Calculations on PtCu₃ [Pm3̄m] (+1.2% uniaxial strain along [001]) with LDA (remark: doubtful) yield an applied uniaxial stress (σ > 0 for tension) of 1.106 GPa. With PBEsol, we obtain for Sn₂GeSi [P4̄m2] (+3% uniaxial strain along [001], other dimensions held) (remark: doubtful) an applied uniaxial stress (σ > 0 for tension) of 2.621 GPa. With LDA+U, we obtain for wurtzite zinc oxide [P6₃mc] (+2% uniaxial strain along [0001], other dimensions held) (remark: doubtful) an applied uniaxial stress (σ > 0 for tension) of 4.803 GPa. With PBEsol, we obtain for CdZnSe2 [P-4m2] (-1% uniaxial strain along [001]) (remark: doubtful) an applied uniaxial stress (σ > 0 for tension) of -0.242 GPa. Calculations on Li₃Au [Fm3̄m] (+3% uniaxial strain along [001]) with r²SCAN yield an applied uniaxial stress (σ > 0 for tension) of 0.206 GPa.